DFT results

Hf6Nb6Sn3Si in R-3
functional: r2SCAN
density of electronic states g(E) within roughly 0.4 eV on either side of the Fermi level: 0.879 states/eV per atom
mixing energy relative to Hf3Nb3Si2 and Hf3Nb3Sn2 in the R-3 structure: -5.733 meV per atom